Mn_Pd (site 3 of 4) in keithconnite (Pd₂₀Te₇) (on 1 of 20 sublattice sites) was studied in r2SCAN+rVV10, where its density of states within about 0.4 eV of the Fermi level equals 0.428 states/eV per atom, its spin polarisation near the Fermi level equals -2.68 %, its net spin moment of the cell equals 4.559 μB and its largest spin moment on one atom equals 4.348 μB.

Mn substituting for V (site 1 of 2) in V4Mo3 (R-3m) (1 in 16) was studied in SevenNet-0 (machine-learned potential), where its substitution energy equals 0.23 eV.

the Ga₂Al₂PSb₃ (010) surface (Cm) (film 8.4 angstroms in thickness) was studied in DFT-HSE06, where its surface energy equals 0.57 J/m2.

Zr2PdSb3 (P-4m2) was studied in DFT-r2SCAN, where its volume equals 22.5 Å³/atom.

Within optB86b-vdW, the YAgS₂ (001) surface (P4̄2₁m) (film 12.2 angstroms in thickness) is found to have an electron affinity of 3.74 eV.

Within DFT-HSE06, a (110)-oriented slab of ScPt (slab thickness of about 14 Å) is found to have a work function of 3.63 eV.

Ca2PtNi3 (R-3m) was studied in DFT (LDA), where its density of states within about 0.4 eV of the Fermi level equals 0.761 states/eV per atom.

Within DFT-r2SCAN, the (110) surface of ZrPdNiSn (F-43m) (4.5 Å film) is found to have a mean distance to the nearest neighbour of 2.583 Å, a distance between the film's outermost nuclei of 2.538 Å and a shortest distance between two atoms of 2.524 Å.

Mn_Sc in NiAs-type ScTe (P6₃/mmc) (on 1 of 18 sublattice sites) was studied in DFT-r2SCAN (remark: doubtful), where its net spin moment of the cell equals 3.536 μB.

In_Si (site 2 of 3) in La₂TiIr₃Si₄ (C222) (on 1 of 12 sublattice sites) was studied in PET-OMAD-S (machine-learned potential), where its substitution energy equals 1.58 eV.

The (11-20) surface of Mg2NiSi (P63/mmc) (8.2 Å film) was studied in MS-PBEl, where its density of states within about 0.2 eV of the Fermi level equals 0.257 states/eV per atom.

GeBiSbTe₄ (P2₁/m) was studied in rSCAN (remark: doubtful: it includes the strain energy of another functional's geometry), where its formation energy equals -0.14 eV/atom.

Hf_Lu in KLi₂LuSb₂ (P3̄m1) (on 1 of 4 sublattice sites) was studied in PBEsol+SOC (remark: doubtful: the moment doesn't fit the electron count, so bands are partly filled on this k-mesh), where its net spin moment of the cell equals 0.858 μB, its largest spin moment on one atom equals 0.316 μB and its largest orbital moment on one atom, in size equals 0.033 μB.

the CuIn₃ (110) surface (P2₁/m) (film 10.6 angstroms in thickness) was studied in r2SCAN+D4, where its work function equals 4.01 eV.

Within DFT-r2SCAN, the (10-10) surface of Mg6IrPd2 (P-3m1) (7.9 Å film) is found to have a surface energy of 1.17 J/m2.

Mg_Sc (site 1 of 3) in Sc₃ZrGe₂C₂ (P3m1) (on 1 of 12 sublattice sites) was studied in DFT-r2SCAN, where its lattice constant a equals 3.335 Å, its lattice constant c equals 13.80 Å, its mean distance from the doped site to its 3 nearest neighbours equals 2.329 Å and its change in volume per atom equals 0.011 %.